Simulation summary

formula  space group  case  method  average transverse strain [%]
Ca2Rh3Zn  R-3m  +1% uniaxial strain along [0001]  DFT-r2SCAN  -0.238
InCoTiHf  P4mm  -2% axial strain in the [110] direction  DFT-PBEsol  0.833
NbTe4  P4/mcc  +1.5% axial strain in the [001] direction  DFT-r2SCAN  -0.275
YTeF  P6_3/mmc  +2.4% axial strain in the [11-20] direction  DFT-HSE06  -0.699
Ti2WTa3C6  P-3m1  -1% axial strain in the [11-20] direction  DFT-r2SCAN  0.233
Pb2RhHf6  P-62m  -1% axial strain in the [0001] direction  DFT-r2SCAN  0.324
BiK3As6Se12  P-3  +1% axial strain in the [1-100] direction  DFT-r2SCAN  -0.194
Zr2WTi2C5  R3m  -1% uniaxial strain along [0001]  DFT-r2SCAN  0.232
NbNaCs2OF5  I4mm  +1% axial strain in the [110] direction  DFT-r2SCAN  -0.297
PbSrH2O2ClBr  P3m1  +0.8% axial strain in the [11-20] direction  DFT-HSE06  -0.255
PbCdSe2  P63mc  -4.5% uniaxial strain along [11-20]  DFT-r2SCAN  1.432
TaMo7  P4/mmm  -0.8% uniaxial strain along [110]  DFT-r2SCAN  0.193